the oxidative addition step Ir(acac)(CO)2 (g) + NH3 (g) → IrH(acac)(NH2)(CO)2 (g) (acac: acetylacetonate) was studied in ωB97M-V//ωB97X-D3(BJ) (remark: this method missed its lab check on transition metals' reaction enthalpies), where its enthalpy change of the reaction at 298 K equals 54.5 kJ mol⁻¹, its ΔG_rxn (100 °C, 1 bar) equals 107.6 kJ mol⁻¹, its ΔG_rxn (200 °C, 1 bar) equals 122.0 kJ mol⁻¹, its ΔG_rxn (300 °C, 1 bar) equals 136.2 kJ mol⁻¹ and its ΔG_rxn (400 °C, 1 bar) equals 150.2 kJ mol⁻¹. the reaction of SiH2I2 with SiHCl3 to form SiH2ISiCl3 and HI in the gas phase was studied in r2SCAN-D4//ωB97X-D3(BJ) (remark: not checked against measurements), where its enthalpy change of the reaction at 298 K equals 71.9 kJ mol⁻¹. Within PW6B95-D3(BJ)//ωB97X-D3(BJ), the abstraction reaction WOCl4 + GeH3 → WOCl3 + GeH3Cl in the gas phase (remark: the same calculation in ωB97M-V missed its lab check on transition metals' reaction enthalpies; strong spin-orbit coupling is left out) is found to have an enthalpy change of the reaction at 298 K of -122.9 kJ mol⁻¹. Within r2SCAN-D4//ωB97X-D3(BJ), vapor-phase BCl3 addition to CrO2Cl2 producing CrO(BCl2O)Cl3 (remark: not checked against measurements) is found to have an enthalpy change of the reaction at 298 K of 31.2 kJ mol⁻¹.